Simulation summary

compound & case & theory & lattice constant a [Å] & cell length c [Å] & average distance from the dopant site to its 6 nearest neighbors [Å] & atomic volume change ΔΩ/Ω$_{0}$ [%] \\
\hline
shandite-type Pb$_{2}$Rh$_{3}$S$_{2}$ & Pb-site Sb ($\mathrm{Sb_{Pb}}$) (6-fold site), substituted fraction x = 1/8 & r2SCAN & 5.782 & 13.73 & 2.710 & -0.455 \\